Task: estimate the HSE result for a Si-for-B substitution adjacent to a H interstitial defect in h-BN (at the measured lattice, charge +1, spin 1/2, about Cs symmetry, nucleus: N with 2 B at 1.43 to 1.44 Å and 1 Si at 1.69 Å, 1.69 Å from the atom with the most spin, mean of 2 alike) (remark: this charge is never the stable one).
Answer: ¹⁴N principal hyperfine coupling constant (smallest in magnitude) 11.3 MHz, ¹⁴N A-tensor eigenvalue of intermediate magnitude 11.6 MHz, principal ¹⁴N hyperfine coupling constant of largest magnitude 20.7 MHz and core polarisation term of the ¹⁴N isotropic HFCC -2.64 MHz

Task: estimate the HSE result for an Al-for-Ga substitution adjacent to a Be-for-Ga substitution in wurtzite GaN (charge 0, spin 1/2, about Cs symmetry, nucleus: N with 4 Ga at 1.95 Å, 2.99 Å from the atom with the most spin, mean of 2 alike).
Answer: ¹⁴N principal hyperfine coupling constant (smallest in magnitude) 1.31 MHz, ¹⁴N A-tensor eigenvalue of intermediate magnitude 1.34 MHz, principal ¹⁴N hyperfine coupling constant of largest magnitude 8.60 MHz and core polarisation term of the ¹⁴N isotropic HFCC -2.33 MHz

Task: estimate the HSE result for a B-for-Si substitution adjacent to Si on the N site in beta-Si3N4 (charge +1, spin 1/2, on the N site with 3 Si at a mean 1.73 Å, about C1 symmetry, nucleus: N with 1 B at 1.55 Å and 2 Si at 1.74 to 1.75 Å, 2.54 Å from the atom with the most spin).
Answer: ¹⁴N principal hyperfine coupling constant (smallest in magnitude) 15.5 MHz, ¹⁴N A-tensor eigenvalue of intermediate magnitude 15.8 MHz, principal ¹⁴N hyperfine coupling constant of largest magnitude 34.6 MHz and core polarisation term of the ¹⁴N isotropic HFCC -5.94 MHz

Q: What does HSE give for a B-for-Si substitution adjacent to a P-for-Si substitution in sinoite (Si2N2O) (charge +1, spin 1/2, about C1 symmetry, nucleus: N with 1 B at 1.66 Å and 2 Si at 1.81 to 1.82 Å, with the most spin) (remark: not fully relaxed)?
A: The ¹⁴N principal hyperfine coupling constant (smallest in magnitude) is -6.95 MHz, the ¹⁴N A-tensor eigenvalue of intermediate magnitude is -7.11 MHz, the principal ¹⁴N hyperfine coupling constant of largest magnitude is 109 MHz and the core polarisation term of the ¹⁴N isotropic HFCC is -38.6 MHz.

Q: What does HSE give for a Ge-for-Al substitution adjacent to a Mg-for-Al substitution in wurtzite AlN [P63mc] (charge +1, spin 1/2, about Cs symmetry, nucleus: N with 4 Al at 1.88 to 1.90 Å, 2.9 Å from the atom with the most spin)?
A: The ¹⁴N principal hyperfine coupling constant (smallest in magnitude) is -0.90 MHz, the ¹⁴N A-tensor eigenvalue of intermediate magnitude is -0.94 MHz, the principal ¹⁴N hyperfine coupling constant of largest magnitude is 9.21 MHz and the core polarisation term of the ¹⁴N isotropic HFCC is -3.27 MHz.